wolframite-type NbGaO4
functional: DFT-PBEsol
polycrystalline shear modulus in the Voigt-Reuss-Hill approximation: 78.51 GPa
isotropic Young's modulus in the Voigt–Reuss–Hill (VRH) scheme: 208.8 GPa
energy relative to the C2/m phase: 5.37 meV atom⁻¹
Poisson's ratio (Voigt–Reuss–Hill average): 0.330
longitudinal sound velocity vl (polycrystalline): 7.225 km/s

NiPd5 (No. 123)
functional: DFT-PBEsol
polycrystalline shear wave velocity: 2.386 km/s
θD from elastic constants: 332.1 K

TiBaS3 (No. 99)
functional: DFT-r2SCAN
ρ_calc: 4.126 g/cm3
average nearest-neighbor distance ⟨dNN⟩: 2.539 Å
unit-cell edge length a: 4.799 Å
lattice parameter c: 4.916 Å
average first-shell bond length around the S site: 2.380 Å

ZrNi2Cu3 (Cmmm)
functional: DFT-PBEsol
V/N: 12.9 Å^3/atom

Nb2PbSrO8 (No. 12)
functional: SevenNet-0 (machine-learned potential)
min. optical phonon freq. at Γ (imag. as negative): 65.44 cm^-1

WHfSi (No. 62)
functional: r2SCAN+SOC
V/N: 16.4 Å^3/atom

ULi3O4 (No. 139), uniaxially strained by +2% along [100]
functional: DFT-HSE06
largest atomic spin magnetic moment: 1.076 Bohr magnetons

HgK2SiSe4 (No. 121), +2.4% [001] uniaxial strain, lateral dimensions fixed
functional: DFT-r2SCAN
min. optical phonon freq. at Γ (imag. as negative): 32.72 cm^-1
average ε∞: 5.171
orientationally averaged refractive index in the long-wavelength limit: 2.274
birefringence n∥ − n⊥ relative to the optic axis: 0.478

PN2F5 (No. 71)
functional: r2SCAN+D3(BJ)
formation energy: -2.00 eV atom⁻¹

MoBiAs (Cmc21)
functional: DFT (LDA)
DOS near EF (about ±0.2 eV): 0.587 states/eV per atom

CoNbVO6 (P1)
functional: DFT-PBEsol
min. optical phonon freq. at Γ (imag. as negative): 56.00 cm^-1

AlCuCa (No. 187)
functional: AM05
remark: doubtful: it includes the strain energy of another functional's geometry
energy relative to the P-62m phase: 81.60 meV atom⁻¹